At the VASP (PBEsol with hybrid band edges) level, WSe2:Ta (30% WS2, [Ta] = 10^18 cm⁻³, growth temperature 600 °C, anion share 0.7) (remark: in holes, at the solubility limit) shows a log10 of the doping limit in cm⁻³ of 19.74.